First-principles data

Crystal, System, Method, Remark, Result
"W (110), bare", "methoxo(methyl)bis(methylcyclopentadienyl)hafnium adsorbed on a full inhibitor layer of ethanol (bound by EtOH → C2H5O* + ½ H2; 6.7 per nm²), less one molecule per cell,, lateral cell area 1.48 nm², under 10 Pa of gas", transition-state theory on rev-vdW-DF2//r²SCAN+rVV10, not checked against measurements; the reference layer relaxed to a lower form; with estimated vibrations, "log10 of the equilibrium site occupancy (fraction of sites) by the intact molecule at 250 °C, neglecting reactions -10.2"
"Ru (0001), bare", "tricarbonyl(trimethylenemethane)ruthenium adsorbed on a full inhibitor layer of benzotriazole (bound by benzotriazole → C6H5N3*; 1.9 per nm²), lateral cell area 1.57 nm², under 10 Pa of gas", transition-state theory on r²SCAN+rVV10, not checked against measurements; with estimated vibrations, "log10 of the equilibrium site occupancy (fraction of sites) by the intact molecule at 250 °C, neglecting reactions -6.5"
a-Al₂O₃ slab with 7.2 surface OH per nm², "Mo(CO)6 adsorbed on a full inhibitor layer of iodoethane (bound by EtI + H* → C2H5* + HI; 4.5 per nm²), lateral cell area 1.11 nm², under 10 Pa of gas", transition-state theory on ωB97M-V//r²SCAN+rVV10, not checked against measurements; one patch of a glass that a learned potential made; the slab has a lower form; with estimated vibrations, "log10 of the equilibrium site occupancy (fraction of sites) by the intact molecule at 250 °C, neglecting reactions -6.8"
a-Si₃N₄ slab terminated by NH₂ (4.3 nm⁻²) and NH (4.3 nm⁻²), "trimethylaluminium adsorbed, lateral cell area 1.16 nm², under 10 Pa of gas", transition-state theory on rev-vdW-DF2//r²SCAN+rVV10, not checked against measurements; one patch of a glass that a learned potential made; the slab has a lower form, "log10 of the equilibrium site occupancy (fraction of sites) by the intact molecule at 250 °C, neglecting reactions -1.5"
"Cu (111), bare", "RuO4 adsorbed on a full inhibitor layer of hexanethiol (bound by HexSH → C6H13S* + ½ H2; 6.1 per nm²), lateral cell area 1.48 nm², under 10 Pa of gas", transition-state theory on rev-vdW-DF2//r²SCAN+rVV10, "not checked against measurements; the adsorbed precursor has a lower state, perhaps behind a barrier; with estimated vibrations", "log10 of the equilibrium site occupancy (fraction of sites) by the intact molecule at 250 °C, neglecting reactions -5.8"
"Co (0001), bare", "trimethylaluminium adsorbed, lateral cell area 0.84 nm², under 10 Pa of gas", transition-state theory on r²SCAN+rVV10, "a lower, reacted state exists; the adsorbed molecule has a nearly broken bond", "log10 of the equilibrium site occupancy (fraction of sites) by the intact molecule at 250 °C, neglecting reactions 0.0"
a-Ta₂O₅ slab with 4.7 surface OH per nm², "HfCl4 adsorbed on a full inhibitor layer of butylphosphonic acid (bound by BuPO3H2 + OH* → PC4H10O3* + H2O; 4.7 per nm²), lateral cell area 1.27 nm², under 10 Pa of gas", transition-state theory on ωB97M-V//r²SCAN+rVV10, not checked against measurements; one patch of a glass that a learned potential made; the slab has a lower form; with estimated vibrations, "log10 of the equilibrium site occupancy (fraction of sites) by the intact molecule at 250 °C, neglecting reactions -8.0"
a-SiO₂ slab with 4.1 surface OH per nm², "MoCl5 adsorbed on a full inhibitor layer of phenylphosphonic acid (bound by PhPO3H2 + OH* → PC6H6O3* + H2O; 3.4 per nm²), lateral cell area 1.45 nm², under 10 Pa of gas", transition-state theory on r²SCAN+rVV10, not checked against measurements; one patch of a glass that a learned potential made; the slab has a lower form; with estimated vibrations, "log10 of the equilibrium site occupancy (fraction of sites) by the intact molecule at 400 °C, neglecting reactions -8.9"